- gaseous HfF4(CO), name: carbonyltetrafluorohafnium: binary-encounter-Bethe (BEB) theory on Hartree-Fock orbitals with an ωB97M-V threshold (remark: not checked against measurements; its ionization threshold is unsure; Hartree-Fock's electronic state may differ from DFT's) total electron-impact ionization cross section at 200 eV 8.49 Å², total electron-impact ionization cross section at 500 eV 5.67 Å², total electron-impact ionization cross section at 1000 eV 3.63 Å²
- isolated Ru adatom on Cu(100) whose top layer contains Ge at a fraction of 1/4: RPBE (remark: not checked against measurements; the adatom is metastable, as it's lower once it enters or rearranges the surface; functionals disagree on its spin; the added element's arrangement is assumed) barrier for exchange with a surface atom 0.143 eV
- *BHF2 → *BF2 + *H over Rh(111): harmonic transition-state theory on RPBE//rev-vdW-DF2 (remark: no saddle, as the path falls straight to the products; a reactant or product has no intact minimum) log10 of the backward rate constant in s⁻¹ (300 °C, per site at unit coverages) 7.5
- Si(100)-(2×1), with one Cl on each dimer atom, etch step (*Ge)SiCl3 + HCl(g) → *GeH + SiCl4(g) (HCl breaking the last Si-Ge back bond; once the site has reacted with 2 Cl2; Ge in place of two of the site's Si neighbours), 1.18 nm² cell: RPBE//r2SCAN+rVV10 (remark: not checked against measurements; includes the strain of a crowded layer) adsorption energy before reaction (negative if bound) 0.05 eV
- clean Ru(0001), surface Ru atom (bonded to 9 Ru, and to Cl of the adsorbate; level with the adsorbate-free surface's top heavy atom; one of 8 alike) beside the adsorbed product of the step TiCl2* → TiCl* + Cl* (earlier: TiCl4 dissociates at its bond to Cl, then the fragment gives Cl to the face), coverage 0.99 per nm²: r2SCAN ΔSCF on r2SCAN+rVV10 geometries (remark: its lab check passed, but had no case like this; the product may have lower forms) core-level Ru 3d5/2 binding energy (from the Fermi level, calibrated to one measured line) 279.75 eV, core-level Ru 3d5/2 binding-energy shift (relative to the substrate's own line) -0.25 eV, initial-state part of the Ru 3d5/2 shift (relative to the substrate's own line) -0.21 eV, final-state (screening) part of the Ru 3d5/2 shift (relative to the substrate's own line) -0.04 eV
- freestanding (010)-oriented ZrO2 thin film 6 cation layers thick, cut from the ferroelectric orthorhombic Pca2_1 phase, polar axis c, 1×2 cell, bare: r2SCAN on r2SCAN+rVV10 geometries (remark: not checked against measurements) surface energy (mean of both faces) 1.8 J/m2, energy relative to the bulk monoclinic (P21/c) phase 559.0 meV per cation, energy of the crystal that it was cut from relative to the bulk monoclinic (P21/c) phase 50.0 meV per cation, magnitude of the difference between its faces' vacuum levels 0.72 eV
- substitutional nitrogen impurity (N_O) in an amorphous oxide of Ga and Zn in the atomic ratio 5:1, at an O site originally bonded to Ga at 1.83 Å, Ga at 1.86 Å, Ga at 1.93 Å: HSE06 (remark: a learned potential made the glass; not checked against measurements, and a related check on crystals missed; a single hole may be bound too weakly; one site in one model; includes a lasting rearrangement of the glass) effective correlation energy U 0.25 eV
- 3-layer stack of GaS in AbbA BaaB AbbA stacking, sites lettered from the bottom, anions in capitals: HSE06 on r2SCAN+rVV10 geometries (remark: not checked against measurements) valence band maximum relative to the vacuum above (at 0.12 of the way from Γ to M) -6.362 eV, share of the valence band maximum on layer 1 from the bottom 24 %, share of the valence band maximum on layer 2 from the bottom 52 %, share of the valence band maximum on layer 3 from the bottom 24 %, conduction band minimum relative to the vacuum above (at M) -3.726 eV, share of the conduction band minimum on layer 1 from the bottom 24 %
- gaseous SeH(CF3): PBE0-D3(BJ) dipole moment 1.39 D, HOMO energy -7.67 eV, theoretical HOMO-LUMO gap 6.76 eV, zero-point energy 57.5 kJ/mol, standard entropy at 298 K 320 J/(mol K), harmonic wavenumber of the strongest infrared band 1125 cm-1
- F-terminated amorphous SiO2 (4.1 F nm⁻²), reaction SiMe3(NMe2) → SiMe3* + NMe2* (opening one of the surface's Si-O bonds; SiMe3(NMe2) = (dimethylamino)trimethylsilane), 1.45 nm² cell: optB88-vdW//r2SCAN+rVV10 (remark: not checked against measurements; one patch of a glass that a learned potential made; the slab has a lower form) reaction energy (from the separated reactants to the adsorbed products, with the surface annealed) -1.39 eV
- 4H-SiC, (B_C + O_C) complex, in its lowest form at each charge: DD-r2SCAN (remark: not checked against measurements) relaxation volume (charge -1, Fermi level at the valence band top) 7.8 Å³, relaxation volume (charge -1, Fermi level at the conduction band bottom) 7.4 Å³, slope of the formation energy with tensile biaxial strain in the (001) plane (charge -1, Fermi level at the valence band top) -129 meV/%, slope of the formation energy with tensile strain under uniaxial stress along [100] (charge -1, Fermi level at the valence band top, minimum over orientations) -135 meV/%, slope of the formation energy with tensile strain under uniaxial stress along [100] (charge -1, Fermi level at the valence band top, maximum over orientations) 108 meV/%
- isolated Zn atom on suspended single-layer h-BN containing a hexavacancy whose 6 edge atoms are each passivated by one H, where it lands, in a periodic sheet of 72 atoms: r2SCAN+rVV10 highest filled level relative to the vacuum (on the atom's side) -6.11 eV, lowest empty level relative to the vacuum (on the atom's side) -1.37 eV
- monoclinic HfO2, Ar_i: DD-RSH-CAM (remark: the carriers may be the host's own; a lower state may be missing; a further charge may be stable; this method missed its lab check) highest stable charge 2 e
- wurtzite-structure Al0.75Sc0.25N with 2.08% of its cation sites occupied by Gd, stress-free, one quasi-random Al35Sc12GdN48 cell, single domain: PBEsol (remark: not checked against measurements) elastic constant C11 303 GPa, elastic constant C12 143 GPa, elastic constant C13 127 GPa, elastic constant C33 223 GPa, elastic constant C44 94 GPa
- gas-phase dissociation ZrCl2(NEt2)⁻ → ZrCl(NEt2) + Cl⁻: ωB97M-V//ωB97X-D3(BJ) (remark: not checked against measurements; a ground state's spin is unsure) dissociation energy at 0 K 2.70 eV
- gas-phase dissociative electron attachment e⁻ + Al(NEt2)2 → Al(NEt2) + NEt2⁻: r2SCAN-D4//ωB97X-D3(BJ) (remark: not checked against measurements) thermochemical threshold energy at 0 K 1.42 eV
- Sc in place of Al paired with O in place of N at the 180° domain wall on (11-20) in wurtzite AlN, the armchair inversion boundary, charge +1, defect at (0.333, 0.667, 0) and (0.333, 0.667, -0.5) of the non-polar parent's cell, one defect per 107 Å² of wall, wall moving held flat: r2SCAN+rVV10 (remark: not checked against measurements; uncorrected for its images' field, which can attract the wall) barrier for the wall to step through the defect (easier direction) 1.684 eV, barrier for the wall to step through the defect (harder direction) 1.842 eV, highest overall climb for the wall to pass the defect (easier direction) 2.174 eV, highest overall climb for the wall to pass the defect (harder direction) 2.417 eV
- near-interface O vacancy in SiO2/Si(110), 4.7 Å into the amorphous SiO2 from interface 2, at a site bonded to 2 Si: HSE06 (remark: one site in one model; one charge is only metastable; this method missed its lab check; includes rebonding) mass-weighted displacement ΔQ between the charge states (+1/0) 18.8 amu^½ Å
- Pt occupying a single Si vacancy 3.5 Å below the δ-Ni2Si(100) surface with Ni termination, axes b < a < c: r2SCAN+rVV10 on rescaled rev-vdW-DF2 geometries (remark: the same calculation in rev-vdW-DF2 missed its lab check on pure metals; the clean slab may be magnetic) substitution energy (Pt taken from solid Pt, Si returned to solid Si) 2.33 eV
- aqueous half-reaction [MoOF5(OH)]²⁻ + H⁺ + e⁻ ⇌ [MoOF5]²⁻ + H2O: LC-ωPBE-D3(BJ)/SMD//B3LYP-D4 with no outer waters (remark: the same calculation in ωB97M-V/SMD missed its lab check; the method's mean absolute error on like measurements is 0.44 V) standard reduction potential vs SHE 1.74 V
- Hf0.5Zr0.5O2 (polar orthorhombic, No. 29) doped with La and Ta on 6.25% and 6.25% of the cation sites respectively, stress-free, one quasi-random Hf14Zr14La2Ta2O64 cell, single domain, axis 1 the long one and 3 along the polarization as counted from fluorite: r2SCAN+rVV10 (remark: not checked against measurements) elastic constant C11 356 GPa, elastic constant C22 388 GPa, elastic constant C33 366 GPa, elastic constant C23 130 GPa, elastic constant C13 109 GPa, elastic constant C12 144 GPa
- reaction Mo(CH2CHCH2)Cp(CO)2* → Mo(cyclo[CCHCHCHCH])(CH2CHCH2)(CO)2* + H* on Mo(110) precovered with 1.7 CH2CHCH2 per nm², 1.75 nm² cell: harmonic transition-state theory on r2SCAN+rVV10//rev-vdW-DF2 (remark: the same calculation in rev-vdW-DF2 missed its lab check on clean surfaces' barriers; may be too fast, as any rise to the separated fragments isn't counted) log10 of the reaction probability per collision from the gas (300 °C, if the layer doesn't block it) 0.0
- Si–O bond scission in SiF3-OSi(OH)2F, a molecular model of SiO2, via acidic hydrolysis with H3O⁺ in water, 3 further explicit waters, etchant at 1 mol/L, associative path: r2SCAN-D4/SMD//B3LYP-D4 (remark: this method missed its lab check; the change with temperature is unreliable; probably too high, as the hydronium must stay beside the bond) log10 of the Eyring rate per bond in s⁻¹ (80 °C, 1 mol/L of etchant) 1.8, log10 of the Eyring rate per bond in s⁻¹ (160 °C, 1 mol/L of etchant) 1.8
- pristine RuAl (110) facet, C atom (bonded to H, 2 C and Mg; one of 4 alike) of intact adsorbed MgCp2, coverage 1.00 per nm²: PBEsol ΔSCF on r2SCAN+rVV10 geometries (remark: not checked against measurements; partly dissociated, with a bond stretched by over 18%; at best metastable, as a reacted form is lower) core-level C 1s binding-energy shift (relative to C bonded to H, 2 C and Mg in gaseous MgCp2, after adding the adsorbate-free surface's work function) -1.12 eV
- reaction CO* → C* + O* on Ni/Si-terminated NiSi(010) (axes b < a < c): harmonic transition-state theory on optB88-vdW//rev-vdW-DF2 (remark: the same calculation in rev-vdW-DF2 missed its lab check on barriers) log10 of the forward rate constant in s⁻¹ (200 °C) -0.1, log10 of the forward rate constant in s⁻¹ (300 °C) 2.0, log10 of the forward rate constant in s⁻¹ (400 °C) 3.4, log10 of the backward rate constant in s⁻¹ (300 °C, per site at unit coverages) -5.7, log10 of the reaction probability per collision from the gas (300 °C) -3.6
- the gas-phase ion-pair formation e⁻ + Ir(acac)(C4H6) → Ir(acac)⁻ + 1,3-C4H6⁺ + e⁻, acac: acetylacetonato, ligand: butadiene: r2SCAN-D4//ωB97X-D3(BJ) (remark: not checked against measurements; a ground state's spin is unsure) thermochemical threshold energy at 0 K 12.13 eV
- AlCl3 adsorbed on β-Si3N4(0001) with 6.0 NH2 and 6.0 NH per nm², coverage 0.67 per nm², intact: RPA+rSE@PBEsol//r2SCAN+rVV10 (remark: not checked against measurements; counts from the monomer, though the vapour can be largely dimers) adsorption energy (negative if bound) -2.27 eV
- homogeneous gas reaction in which TiF4 and SiH2Cl2 swap ligands to yield TiClF3 and SiH2ClF: PBE0-D3(BJ)//ωB97X-D3(BJ) (remark: not checked against measurements) activation enthalpy at 298 K (from separated reactants, singlet path) 62.8 kJ/mol
- neutral Sc atom interacting with a neutral Kr atom in vacuum, lowest electronic state found, head-on collision, by centre-of-mass energy: scalar-relativistic Hartree-Fock (remark: not checked against measurements) distance of closest approach (at 1 eV) 2.627 Å, distance of closest approach (at 3 eV) 2.171 Å, distance of closest approach (at 10 eV) 1.785 Å, distance of closest approach (at 30 eV) 1.448 Å, distance of closest approach (at 100 eV) 1.090 Å, distance of closest approach (at 300 eV) 0.814 Å
- neutral Sr atom interacting with a neutral Cs atom in vacuum, lowest electronic state found: scalar-relativistic r2SCAN highest occupied orbital energy (2.4 Å apart) -2.09 eV, highest occupied orbital energy (2.6 Å apart) -2.24 eV, highest occupied orbital energy (2.8 Å apart) -2.27 eV, highest occupied orbital energy (3 Å apart) -2.22 eV, highest occupied orbital energy (3.25 Å apart) -2.08 eV, highest occupied orbital energy (3.5 Å apart) -1.95 eV
- gas-phase reaction SiMeCl3 + H2O → SiMeCl2(OH) + HCl: ωB97M-V//PBE0-D3(BJ) reaction enthalpy at 298 K -16.9 kJ/mol, Gibbs energy of reaction at 298 K and 1 bar -18 kJ/mol, Gibbs energy of reaction at 500 K and 1 bar -20 kJ/mol, Gibbs energy of reaction at 700 K and 1 bar -21 kJ/mol
- ZnInGaO4 (zinc indium gallium oxide) in R3m, No. 160, Ge_Zn, with the pure elements as reservoirs: HSE06 (remark: not checked against measurements) formation energy with Fermi level in mid gap -2.07 eV, most stable charge with Fermi level in mid gap 2 e, formation energy with Fermi level at valence band top (charge +2) -5.11 eV